First-principles data

hydroxylated (0001) surface of wurtzite ZnO with 5.6 bridging OH groups per nm², surface O atom (bonded to H and Zn, and to In of the adsorbate; donating an H bond to O; 0.5 Å above the adsorbate-free surface's top heavy atom) beside the adsorbed product of the step O-H* + InMe3 → O-InMe2* + CH4, coverage = 0.92/nm2 by r²SCAN ΔSCF on r²SCAN+rVV10 geometries (remark: its lab check passed, but had no case like this; the slab has an unscreened polarization field; the product may have lower forms) => final-state contribution to the O 1s core-level shift relative to the substrate peak 0.99 eV